{"compound": "orthorhombic strontium zinc germanide SrZnGe₂(110) slab", "space_group": "Cmcm", "method": "DFT-r2SCAN", "work function [eV]": 2.8}
{"compound": "Ag2ZnGeS4", "space_group": "Pmn21", "system": "(120) surface", "method": "r²SCAN+rVV10", "surface energy [J/m²]": 0.4}
{"compound": "triclinic rhenium phosphide ReP₄", "space_group": "P-1", "method": "DFT-HSE06", "computed least direct gap [eV]": 0.53, "computed band gap with spin-orbit coupling [eV]": 0.22}
{"compound": "hexagonal strontium gallium germanide SrGaGe(10-14) slab", "space_group": "P6₃/mmc", "method": "DFT-r2SCAN", "remark": "on (10−14), N next to Sr, H to Ge", "energy of NH3's fragments side by side in r2SCAN [eV]": -0.40}
{"compound": "hexagonal titanium lead carbide Ti₄PbC₃", "space_group": "P6₃/mmc", "method": "r²SCAN+rVV10", "volume [Å³ per atom]": 13}
{"compound": "orthorhombic europium bromide EuBr₃(010) slab", "space_group": "Cmcm", "method": "r²SCAN+rVV10", "work function [eV]": 7.3}
{"compound": "orthorhombic copper zinc indium sulfide Cu₂ZnIn₂S₅", "space_group": "C222₁", "method": "DD-r²SCANH with spin-orbit coupling", "computed band gap [eV]": 1.5}
{"compound": "monoclinic Zn₁₂Mg₄Se₁₅S", "space_group": "Cm", "method": "r²SCANh", "net moment [μB per atom]": 0.0}
{"compound": "tetragonal zirconium titanium germanide ZrTi₂Ge(111) slab", "space_group": "P4₂/n", "method": "DFT-r2SCAN", "surface energy [J/m²]": 1.9}
{"compound": "hexagonal yttrium palladium silicide YPd₆Si₄(10-11) slab", "space_group": "P-6m2", "method": "DFT-r2SCAN", "surface energy [J/m²]": 1.4}
{"compound": "trigonal barium zinc niobium oxide Ba₃ZnNb₂O₉", "space_group": "P-3m1", "method": "DFT-r2SCAN", "energy of formation [eV per atom]": -3.0}
{"compound": "cubic RhSbTe", "space_group": "P2₁3", "method": "DD-r²SCANH with spin-orbit coupling", "computed band gap [eV]": 0.7}